{"compound": "monoclinic Pt2BiN3", "space_group": "P2_1, monoclinic", "method": "r2SCAN", "D(E) averaged from about 0.4 eV below to about 0.4 eV above E_F [states/eV per atom]": 0.247}
{"compound": "monoclinic In2Al4N3Sb3", "space_group": "Cm, monoclinic", "system": "using the In2Al4N3As3 cell parameters", "method": "r2SCAN", "D(E) averaged from about 0.4 eV below to about 0.4 eV above E_F [states/eV per atom]": 0.200}
{"compound": "orthorhombic Cu6MgGe", "space_group": "Cmmm, orthorhombic", "system": "ordered P4/mmm structure", "method": "r2SCAN", "D(E) averaged from about 0.4 eV below to about 0.4 eV above E_F [states/eV per atom]": 0.281}
{"compound": "tetragonal Ag12Bi3Sn", "space_group": "P4/mmm, tetragonal", "method": "HSE06", "D(E) averaged from about 0.4 eV below to about 0.4 eV above E_F [states/eV per atom]": 0.275}